First-principles data

Q: What does PBEsol give for vacancy-assisted diffusion of substitutional N on O sites in ferroelectric orthorhombic HfO2 (path: the lowest for long-range travel along one line, charge -1) (remark: a change of spin could lower the barrier; a rival form or path lies close; not checked against measurements)?
A: The volume of migration, defined as +∂Em/∂p is 2.4 Å³, the slope of migration energy vs. tensile biaxial strain in the (001) plane is 34 meV/% and the dE_m/dε (uniaxial stress ∥ [100], tensile ε > 0) is 24 meV/%.

Q: What does B3LYP-D4/C-PCM with no outer waters give for the [Ga(C3H4N2)(H2O)5]3+ cation in aqueous media (octahedral, singlet, ligand bound by 1 ring N, protonated at ring N; ligand, in any protonation state: pyrazole)?
A: The O–H distance for the bond involving the most positive hydrogen atom is 0.974 Å, the ZPE is 526.1 kJ/mol and the ligancy of Ga is 6.

Q: What does HSE06 give for oxygen vacancy in amorphous indium–gallium oxide (In:Ga atomic ratio 1:2) (remark: a learned potential made the glass; probably too shallow; leaves out levels buried in the valence band; some of its traps are shallow in r2SCAN, and may ionise in a larger cell)?
A: The scatter (standard deviation) over sites of the occupied Kohn-Sham defect level, q = 0 is 0.46 eV.

Task: estimate the scalar-relativistic Hartree-Fock result for an isolated pair of neutral I and W atoms (lowest electronic state found, head-on collision, by centre-of-mass energy) (remark: not checked against measurements).
Answer: distance of closest approach r0 at E = 300 eV 1.015 Å, distance of closest approach r0 at E = 1000 eV 0.754 Å and distance of closest approach r0 at E = 3000 eV 0.554 Å

Q: What does r2SCAN give for an O atom (bonded to 2 In and 1 Ga; 3.41 Å from the defect) at an O vacancy holding one H (charge +1; as H on metal; the missing O was bonded to 1 In, 1 Ga and 1 Zn; nearest metals Ga at 1.8 Å, Zn at 1.9 Å, In at 2.2 Å, Zn at 3.2 Å and Ga at 3.2 Å) in a-InGaZnO4 (cooling rate 270 K/ps) (remark: not checked against measurements; a learned potential made the glass; without the cell's charged background, about 0.2 eV higher per unit of positive charge; with the core hole its sign may differ)?
A: The O 1s BE shift (initial state only) vs. mean O BE of the defect-free film is -0.22 eV and the initial-state O 1s core-level shift (CLS) from the same atom's binding energy in the pristine structure is 0.11 eV.

Task: estimate the ωB97M-V/SMD//B3LYP-D4 with 12 explicit outer waters result for the aqueous equilibrium [MnF2(H2O)4]⁺ + F⁻ ⇌ [MnF3(H2O)3] + H2O (remark: this method missed its lab check; the method's mean absolute error on like measurements is 1.8 log units).
Answer: log10 of the stability constant at 25 °C 2.3 and standard Gibbs energy of reaction (ΔrG°) at 25 °C -13.2 kJ/mol

Task: estimate the PBEsol on HSE06 geometries result for the Si_Al–V_Al center in alpha-Al2O3 (charge +1, spin 3/2, about C3 symmetry, nucleus: Al with 6 O at 1.80 to 2.07 Å, 1.94 Å from the atom with the most spin, mean of 3 alike) (remark: the ground state is unsure; the isotropic part lacks core polarization).
Answer: a_iso(²⁷Al) -5.26 MHz and axial hyperfine coupling constant b of ²⁷Al with A∥ = a + 2b 0.34 MHz

Q: What does optB86b-vdW on r2SCAN geometries give for the Co_N defect in tetragonal Ta4N5 (space group I4/m, No. 87) (lowest-energy inequivalent site, rich limits bounded by the elemental phases or spontaneous vacancy formation, competing compounds not considered) (remark: not checked against measurements)?
A: The dissolution energy of Co from bulk Co (Ta-rich) is 1.04 eV and the dissolution energy of Co from bulk Co (N-rich) is 3.08 eV.